Calculated properties

Q: What does DFT-r2SCAN give for substitutional Bi on the Mg site (Bi_Mg) in AlB2-type MgB₂ (on 1 of 8 sublattice sites)?
A: The lattice constant a is 3.101 Å, the c-axis lattice parameter is 3.618 Å, the doped-site bond distance d_avg, averaged over the 12 nearest neighbours is 2.630 Å and the volume change per atom is 5.290 %.